We ran rev-vdW-DF2 on the band of the antisymmetric C-H stretch of CH3 bonded to N (the lower in wavenumber of 2 such; 2 modes per cell) at the reacting site after the step N-Hf(NH2)(NMe2)2* + NH3 → N-Hf(NH2)2(NMe2)* + HNMe2 (earlier: Hf(NMe2)4 binds at N-H and loses NMe2 as HNMe2, then NH3 replaces the grafted group's NMe2 with NH2, releasing HNMe2) on β-Si₃N₄(0001) (NH₂: 6.0 nm⁻², NH: 6.0 nm⁻²) (lateral cell size 1.5 nm²) (remark: not checked against measurements; the product may have lower forms) and found that its IR intensity per cell with the field normal to the surface is 110 km/mol.
When Ni(NO)* dissociation to Ni* + NO* over Al-terminated NiAl(100) is calculated with harmonic transition-state theory on optB88-vdW//rev-vdW-DF2 (remark: the same calculation in rev-vdW-DF2 missed its lab check on barriers), the log10 of the forward rate constant in s⁻¹ at 200 °C is 4.1, the log10 of the forward rate constant in s⁻¹ at 300 °C is 5.6, the log10 of the forward rate constant in s⁻¹ at 400 °C is 6.7 and the log10 k_b (s⁻¹ per site, unit coverages) at 300 °C is -6.9.
When the reaction Si3H8* → SiH3SiH2* + SiH3* on Si-terminated MnP-type RhSi(011) (axes b < a < c) precovered with 4.4 PF3 per nm² (simulation cell of 1.58 nm² in the surface plane) is calculated with harmonic transition-state theory on rev-vdW-DF2 (remark: this method missed its lab check on clean surfaces' barriers; an adsorbed state may be short-lived; only an estimate, as no saddle converged), the log10 k_b (s⁻¹ per site, unit coverages) at 300 °C is 4.6.
We ran rev-vdW-DF2 on the adsorbate cyclo[C(CH₂CH₃)(SiH)CHCHCHCH] on a CoSi₂(110) slab with Co and Si both in the terminating layer (remark: this method missed its lab check) and found that its E_f [CH₄(g)/SiH₄(g)/H₂(g) reference] is 5.64 eV.
When a C atom (bonded to 3 H and Si; one of 3 alike) of intact adsorbed SiMe3Cl on surface-fluorinated monoclinic HfO₂(001) bearing 7.6 bridging fluorine atoms per square nanometer (surface concentration Γ = 0.95 nm⁻²) is calculated with r2SCAN+rVV10 (remark: one of several forms of this termination; the surface is metastable, as it has a lower form; at best metastable, as a reacted form is lower), the bonded C–H distance is 1.09 Å, the bonded C–Si distance is 1.85 Å and the Δz above the uppermost heavy atom of the adsorbate-free surface is 2.1 Å.
When the reaction Ru(C2H5)Cp(CO)2* → Ru(cyclo[CCHCHCHCH])(C2H5)(CO)2* + H* on Ru(10-15) is calculated with harmonic transition-state theory on rev-vdW-DF2 (remark: this method missed its lab check on barriers; an adsorbate's ring lies on the surface, and has nearly left its metal), the log10 k_b (s⁻¹ per site, unit coverages) at 300 °C is -5.5.
When the F_O–N_O pair in rutile tin(IV) oxide (#136) (charge 0, C2v symmetry, local vibrational mode: the highest of 3) is calculated with RPBE at r2SCAN's lattice (remark: its lab check passed, but had no case like this; may lie within the host's longitudinal optical band), the harmonic vibrational frequency is 811 1/cm.
When an O atom (bonded to 2 Ga and 1 Zn; to 2 Ga and 2 Zn without the defect; 2.77 Å from the defect) at interstitial H (charge -1; as H on metal; nearest metals Ga at 1.6 Å, Zn at 2.2 Å, Zn at 2.6 Å, Ga at 3.1 Å and Ga at 3.2 Å) in amorphous In-Ga-Zn oxide (In:Ga:Zn = 1:2:1) is calculated with LAK on r2SCAN geometries (remark: such values missed their lab check; a learned potential made the glass; usually not the lowest form at this charge; includes a lasting rearrangement of the glass), the C_Q (e²qQ/h) of ¹⁷O is -4.21 MHz.
We ran DD-PBE0 on amorphous indium gallium magnesium oxide (In:Ga:Mg = 1:1:1 in atomic ratio) with interstitial hydrogen (site mean) (remark: a learned potential made the glass; not checked against measurements) and found that its thermodynamic transition level (+1/-1) below E_C (only the hydride considered at q = -1) is -0.04 eV.
When the band of the C-H stretch of CH bonded to two C and two Mo (the higher in wavenumber of 2 such; one mode per cell) at the reacting site after the step aniline → NHPh* + H* (aniline dissociates at a bond to H) on clean (110) surface of molybdenum (lateral cell size 1.1 nm²) is calculated with DFT (PBEsol) (remark: the product may have lower forms), the mean bond distance of the stretching bonds is 1.098 Å.
We ran r2SCAN+rVV10 on the reaction SiH3* → SiH2* + H* (further dissociation; following SiH3(NiPr2) → SiH3* + NiPr2*; the grafted Si is bonded to no atom of the surface) on TiN(100) clean surface (1.16 nm² slab cell) (remark: not checked against measurements) and found that its activation energy barrier (E_a) is 0.94 eV and its E_a,rev is 0.51 eV.
When the reaction IrCp(CO)2* → IrCp(CO)* + CO* on Ir(111) precovered with 3.7 NH per nm² (simulation cell of 1.61 nm² in the surface plane) is calculated with optB88-vdW//rev-vdW-DF2 (remark: the same calculation in rev-vdW-DF2 missed its lab check on clean surfaces' barriers; the layer has a lower arrangement that the search missed; the search may have missed a lower arrangement of the layer), the E_TS − E(gas-phase reactant) is -2.38 eV.
We ran DFT (PBEsol) on the band of the O-H stretch of weakly hydrogen-bonded OH bonded to two La (one mode per cell) at the reacting site before the step O-H* + MoO2Cl2 → O-MoO2Cl* + HCl on hydroxyl-terminated hexagonal La₂O₃(0001) with a surface OH density of 10.0 nm⁻² (lateral cell size 1.2 nm²) (remark: one of several forms of this termination) and found that its mean bond distance of the stretching bonds is 0.973 Å.
We ran r2SCAN+rVV10 on the band of the O-C stretch of CH3 bonded to O (the higher in wavenumber of 2 such; 2 modes per cell) at the reacting site after the step Hf-O-H* + Ti(OMe)4 → Hf-O-Ti(OMe)3* + MeOH (earlier: HfCl4 binds at O-H and loses Cl as HCl, then H2O replaces the grafted group's Cl with OH, releasing HCl (three times)) on α-cristobalite SiO₂(101) surface with 4.9 single silanol groups per nm² (lateral cell size 1.6 nm²) (remark: the product may have lower forms) and found that its mean bond distance of the stretching bonds is 1.404 Å, its Cartesian interatomic force constant along the bond is 21.4 eV/Å² and its fraction of the band's vibrational character from the assigned motion is 64 %.
We ran r2SCAN+rVV10 on the point defect Ni_Mg in ordered Mg₀.₇₅Cd₀.₂₅Te (#215) (alloy with an ordered atomic arrangement) and found that its r_min(Ni–Te), charge state q = +1 is 2.55 Å, its magnitude of the Ni displacement from its lattice site for defect charge +1 is 0.02 Å, its r_min(Ni–Te), charge state q = 0 is 2.58 Å, its magnitude of the Ni displacement from its lattice site for defect charge 0 is 0.15 Å, its r_min(Ni–Te), charge state q = -1 is 2.58 Å and its magnitude of the Ni displacement from its lattice site for defect charge -1 is 0.03 Å.
We ran binary-encounter-Bethe (BEB) theory on G0W0 levels//ωB97X-D3(BJ) on gaseous CHClBr2 (name: dibromochloromethane) (remark: not checked against measurements) and found that its peak position of the electron-impact ionization cross section is 65 eV.
When an O atom (bonded to C, and to Cu of the surface; accepting an H bond from O) of intact adsorbed hexafluoroacetylacetone (enol) on clean (100) surface of copper (surface concentration Γ = 0.99 nm⁻²) is calculated with r2SCAN ΔSCF on r2SCAN+rVV10 geometries (remark: its lab check passed, but had no case like this), the O 1s core-level binding energy (CLBE, Fermi-level reference, aligned to one measured peak) is 530.72 eV.
When the point defect Ge_Al in α-aluminium oxide (#167) (total spin moment of 0 μB in the +1 charge state and 1 μB in the 0 charge state) is calculated with HISS (remark: one charge is never the lowest (negative U); such values missed their lab check), the vertical photoluminescence energy for electron capture at charge +1 is 0.39 eV, the E_abs for electron photoemission to the conduction band from q = 0 (vertical) is 4.89 eV, the vertical emission energy for radiative capture of a hole by the defect in charge state 0 is 4.55 eV and the E_abs for hole photoemission to the valence band from q = +1 (vertical) is 9.06 eV.
We ran r2SCAN meta-GGA on an O atom (bonded to 4 In; 2.97 Å from the defect) at interstitial H (charge -1; as H on metal; nearest metals In at 1.8 Å, In at 1.9 Å, Zn at 2.6 Å, In at 3.2 Å and Zn at 3.5 Å) in amorphous In-Zn mixed oxide with a molar In-to-Zn ratio of 2:1 (remark: such values missed their lab check; a learned potential made the glass; usually not the lowest form at this charge) and found that its C_Q (e²qQ/h) of ¹⁷O is 1.33 MHz and its asymmetry parameter η of the electric field gradient tensor is 0.28.
We ran HSE06 on r2SCAN geometries on an O atom (bonded to 4 In at 2.09 to 2.32 Å) in amorphous In2O3 (defect-free, quenched sample 6) (remark: such values missed their lab check; a learned potential made the glass) and found that its C_Q (e²qQ/h) of ¹⁷O is 5.32 MHz.
When an In atom (bonded to 6 O; 2.97 Å from the defect) at interstitial H (charge -1; as a hydroxyl; nearest metals Ga at 2.4 Å, In at 2.6 Å, In at 2.7 Å, In at 2.8 Å and In at 2.9 Å) in amorphous In-Ga mixed oxide with a molar In-to-Ga ratio of 3:1 is calculated with r2SCAN meta-GGA (remark: not checked against measurements; a learned potential made the glass; metals trap two of the electrons, and in HSE06 such forms are almost never as stable as charge +1; includes a lasting rearrangement of the glass; without the cell's charged background, about 0.2 eV higher per unit of positive charge; with the core hole its sign may differ), the In 1s binding energy shift without final-state effects, relative to the In average in the defect-free film is -0.15 eV and the defect-induced initial-state shift in the In 1s binding energy of the same atom is 0.14 eV.
We ran ωB97M-V/C-PCM//B3LYP-D4 on the oxidation of the Ge–Si bond in the SiGe cluster model Ge(SiH₃)(OH)₂-SiH₃ by H₂O₂ in aqueous solution (extra explicit H2O: 6, etchant: 1 mol/L, reaction type: multistep oxidation) (remark: this method missed its lab check; in ωB97M-V/SMD it lies below a neighboring minimum, so is no barrier from that side) and found that its ΔG‡(TS1) relative to separated reactants (Si–O formation + 2 H transfers, 25 °C) is 78.2 kJ/mol and its TS2 free energy referenced to the free reactants (H-transfer step, T = 25 °C) is 91.6 kJ/mol.
When an O atom (bonded to 2 Ga and 1 Zn at 1.88 to 2.01 Å) in amorphous Ga-Zn mixed oxide with a molar Ga-to-Zn ratio of 5:1 (defect-free, melt-quenched sample 3) is calculated with HSE06 on r2SCAN geometries (remark: such values missed their lab check; a learned potential made the glass; the sign means little, as η is near 1), the C_Q (e²qQ/h) of ¹⁷O is -3.27 MHz.
When a Ga atom (neighbours O at 1.81, 1.84, 1.84 and 1.89 Å; nearest metal Zn at 2.74 Å) in amorphous Ga-Zn mixed oxide with a molar Ga-to-Zn ratio of 1:2 (defect-free, melt-quenched sample 4) is calculated with LAK ΔSCF on r2SCAN geometries (remark: not checked against measurements; a learned potential made the glass), the Ga 2p binding energy relative to the average for gallium in the defect-free film is -0.12 eV.
We ran B3LYP-D4/C-PCM on the first intermediate in the aqueous cleavage of the Si-Ge bond of SiH-Ge at a corner of a ten-atom cage cut from silicon and capped with H, as on a (111) face, with Si elsewhere (a cluster model of SiGe) by water (3 further explicit waters, in pure water, associative path; at this point: adduct) and found that its length of the Si–Ge bond to the leaving group is 2.926 Å, its d(Si–O) of the new bond is 1.785 Å and its entering group–reaction centre–leaving group bond angle is 176 °.
We ran DD-r2SCAN on the point defect Sc_Zr in monoclinic zirconium oxide (net magnetization 2 μB (q = +1), 1 μB (q = 0), metastable geometry for q = 0) (remark: the same atoms are lower as another defect) and found that its mass-weighted atomic displacement between the relaxed +1 and 0 charge states is 2.75 amu^½ Å and its largest shift in atomic position between the relaxed +1 and 0 charge states is 0.22 Å.
When the Al_Hf–F_O pair in ordered Hf₀.₅Zr₀.₅O₂ (#7) (polar orthorhombic phase, Hf and Zr in alternate (001) planes, charge -1, spin 1/2, on the O site with 2 Hf and 1 Zr at a mean 2.11 Å, about C1 symmetry, nucleus: Hf with 7 O at 2.06 to 2.33 Å, 3.26 Å from the atom with the most spin) is calculated with PBEsol on HSE06 geometries (remark: hardly checked against measurements for such a metal; the isotropic part lacks core polarization), the ¹⁷⁷Hf Fermi contact hyperfine interaction is -2.69 MHz and the axial part (A∥ − A_iso)/2 of the ¹⁷⁷Hf hyperfine tensor is 2.54 MHz.
We ran r2SCAN+rVV10 on wurtzite-structure Zn₀.₆₇Mg₀.₃₃O with 4.17% cation-site occupancy by germanium and 4.17% charge-compensating metal-site vacancies (zero external stress, random alloy modelled by one Zn₂₈Mg₁₆Ge₂O₄₈ SQS) (remark: the same calculation in HSE06 missed its lab check) and found that its computed VBM–CBM gap (counting any defect levels) is 1.63 eV.
We ran ωB97X-D3(BJ) on the first-order saddle point along the gas-phase oxidative-addition pathway from Ir(CH₂CHCH₂)(CO)₃ + CH₃CH₂I to Ir(CH₂CHCH₂)(C₂H₅)I(CO)₃ (on the S = 0 spin surface) and found that its imaginary-mode wavenumber (magnitude) is 436 1/cm and its Hirshfeld partial charge summed over the first reactant's atoms is -0.05 e.
When O vacancy in amorphous In–Ge–O with a cation ratio In:Ge of 5:1 (mean over sites, Fermi level at the conduction band minimum, against ½O₂) is calculated with HSE06 hybrid DFT (remark: a learned potential made the glass; not checked against measurements), the formation energy at charge +2 is 2.27 eV.
When a C atom (in C4H10AlO; bonded to 3 H and C; one of 2 alike) of the adsorbed product of the step Ge-H* + AlMe2(OiPr) → Ge-AlMe(OiPr)* + CH4 on germanium (100) surface in the 2×1 reconstruction with one hydrogen atom bonded to each dimer atom (surface concentration Γ = 0.78 nm⁻²) is calculated with r2SCAN ΔSCF on r2SCAN+rVV10 geometries (remark: not checked against measurements; the product may have lower forms), the C 1s BE shift from gas-phase Al(CH3)2(OiPr) (reference atom: C bonded to 3 H and C) is -0.98 eV, the initial-state part of the C 1s shift (relative to C bonded to 3 H and C in gaseous AlMe2(OiPr)) is 0.21 eV and the final-state part of the C 1s core-level shift relative to C bonded to 3 H and C in gas-phase AlMe2(OiPr) is -1.19 eV.
When an In atom (bonded to 5 O at 2.08 to 2.20 Å) in amorphous multicomponent oxide with In, Ga and Zn cations in a mole ratio of 2:1:2 (defect-free, melt-quenched sample 5) is calculated with HSE06 on r2SCAN geometries (remark: such values missed their lab check, which had only other elements; a learned potential made the glass), the QCC C_Q for In-115 is 134 MHz.